{"formula": "CdZn5S4Se2", "sg": "P3m1", "xc": "r²SCAN+D3(BJ)", "remark": "doubtful: it includes the strain energy of another functional's geometry", "heat of formation [eV/atom]": -0.91}
{"formula": "Ni2TiAl", "sg": "Fm-3m", "xc": "RPA@PBEsol", "remark": "doubtful: it includes the strain energy of another functional's geometry", "heat of formation [eV/atom]": -0.59}
{"formula": "YAgSi", "sg": "P-62m, No. 189", "xc": "LDA", "heat of formation [eV/atom]": -0.70}
{"formula": "Ti2SSeTe2", "sg": "P3m1, No. 156", "xc": "rMS-RPBEl", "remark": "doubtful: it includes the strain energy of another functional's geometry", "heat of formation [eV/atom]": -0.96}